First-principles data

When Cs2HfO3 in Cmce is calculated with DFT-PBEsol, the theoretical bandgap is 3.47 eV. We ran r2SCAN50 on barium tungsten oxide in Cmcm and found that its theoretical bandgap is 6.43 eV.